DFT results

rev-vdW-DF2 run on BN (space group Fmm2) finished: formation enthalpy = -1.37 eV atom⁻¹ [measured: BN (phase not stated): formation enthalpy -254.4 kJ/mol (298 K)]
DFT-PBE run on trigonal BAlAs2 (space group P3m1) finished: calculated direct band gap = 0.275 eV
DFT-PBEsol run on tetragonal InNaO (space group P4/mmm), (001) in-plane biaxial strain of +1%, no out-of-plane cell relaxation finished: mean nearest-neighbour distance = 2.279 Å, shortest bond length from In to its first coordination sphere = 2.223 Å, d_max from In to its first coordination shell = 2.223 Å
DFT-PBEsol run on Sr2VReS6 (space group Fm-3m) finished: total magnetic moment per atom = 0.01 μB per atom
Stillinger-Weber (force field) run on CdZnS2 (space group R3m), on the lattice of CdZnSe2 (remark: without LO-TO splitting) finished: highest phonon wavenumber at q = 0 (without LO–TO splitting) = 393 cm⁻¹
DFT-PBE run on bcc Fe (space group Im-3m) finished: density of states within about 0.2 eV of the Fermi energy = 0.960 states/eV per atom, average Fermi velocity = 3.958 10⁵ m/s, spin polarization around the Fermi energy = 47.48 %, largest single-site spin moment (m_max) = 2.234 Bohr magnetons [measured: ordered moment 2.175 μB (α, for Fe, 300 K, spin moment)]
rev-vdW-DF2 run on trigonal Pt2SSe2Te (space group P3m1) finished: formation enthalpy = 0.01 eV atom⁻¹
PBE0@PBE run on monoclinic Zr3GeO8 (space group C2/m), with the lattice vectors of Sn3GeO8 finished: calculated band gap Eg = 5.02 eV